compound	space group	case	method	result
In4SnS8	R3m	temperature: 300, doping: 20	r2SCAN	N_v*K* for electrons (n = 10²⁰ cm⁻³, T = 300 K) 0.7; n-type PF_best/PF_worst at 300 K and the optimal doping for the best axis 1.4; Fermi surface complexity factor at 300 K for a hole concentration of 10²⁰ cm⁻³ 4.5; p-type power factor anisotropy at 300 K (best-axis peak over worst-axis value at the same doping) 1.4
sulvanite-type Cu3VTe4	P-43m	temperature: 300, doping: 20	r2SCAN	N_v*K* for electrons (n = 10²⁰ cm⁻³, T = 300 K) 4.1; n-type PF_best/PF_worst at 300 K and the optimal doping for the best axis 1.0; Fermi surface complexity factor at 300 K for a hole concentration of 10²⁰ cm⁻³ 2.0; p-type power factor anisotropy at 300 K (best-axis peak over worst-axis value at the same doping) 1.0
HfNiGe	Pnma	temperature: 300, doping: 20	r2SCAN	N_v*K* for electrons (n = 10²⁰ cm⁻³, T = 300 K) 7.8; Fermi surface complexity factor at 300 K for a hole concentration of 10²⁰ cm⁻³ 1.7; two-signed thermoelectric power at T = 300 K 13 μV K⁻¹
rocksaline MgMoN2	-	temperature: 300, doping: 20	r2SCAN	N_v*K* for electrons (n = 10²⁰ cm⁻³, T = 300 K) 7.1; n-type PF_best/PF_worst at 300 K and the optimal doping for the best axis 1000; Fermi surface complexity factor at 300 K for a hole concentration of 10²⁰ cm⁻³ 1.2; p-type power factor anisotropy at 300 K (best-axis peak over worst-axis value at the same doping) 3.2